First-principles data

## MoTiGaC (P-3m1)
r²SCAN+rVV10 results
DOS within ~0.2 eV of EF: 0.289 states/eV per atom

## Hg5ZnS2Te4 (P3m1), -1% uniaxial strain along [1-100]
SOGGA results
V/N: 30 Å3/atom

## SrTi3O7 (P21/m), -1% strain applied along the [100] axis
DFT (r2SCAN) results
V/N: 12 Å3/atom

## rhombohedral NiLa2MnO6 (R-3)
DFT (PBEsol) results
c44: 72.29 GPa
largest local magnetic moment (spin contribution): 2.646 μB
ν_VRH: 0.352
longitudinal wave velocity of the polycrystalline aggregate: 6.096 km/s
transverse wave speed cT in a polycrystalline solid: 2.915 km/s
Debye temperature derived from elastic moduli: 435.5 K
observed: NiLa2MnO6 (double perovskite): ordered moment = 3 μB (ceramic, for Mn, neutron diffraction)